Computed values

## MgF₂(110) slab, reaction Mg* + 2 F* + C2H6(g) → Mg vacancy + MgF(C2H5)(g) + HF(g) at a top Mg atom (originally bonded to 5 F), periodic surface cell, 1.58 nm² in area
HSE06-D3(BJ)//r²SCAN+rVV10 results
remark: r2SCAN+rVV10 missed its lab check on which materials etch
overall reaction energy per atom removed: 8.02 eV

## 5-fold site on the GaF₃(01-12) surface, reaction Ga* + 3 F* + CO(g) → Ga vacancy + GaF3(CO)(g) at a top Ga atom (originally bonded to 5 F), periodic surface cell, 2.01 nm² in area
rev-vdW-DF2//r²SCAN+rVV10 results
remark: not checked against measurements
overall reaction energy per atom removed: 3.24 eV

## LaCl₃(10-10) slab, reaction La* + 3 Cl* + 2 Hacnac(g) → La vacancy + LaCl(acnac)2(g) + 2 HCl(g) (acnac = 4-iminopent-2-en-2-olate) at a top La atom (originally bonded to 8 Cl), periodic surface cell, 1.96 nm² in area
rev-vdW-DF2//r²SCAN+rVV10 results
remark: r2SCAN+rVV10 missed its lab check on which materials etch
overall reaction energy per atom removed: 4.42 eV

## CuCl(110) slab, reaction Cu* + Cl* + 2 NH3(g) → Cu vacancy + CuCl(NH3)2(g) at a top Cu atom (originally bonded to 3 Cl), periodic surface cell, 1.60 nm² in area
RPBE//r²SCAN+rVV10 results
remark: not checked against measurements; the whole slab distorted, so it may not be the real surface
overall reaction energy per atom removed: -0.02 eV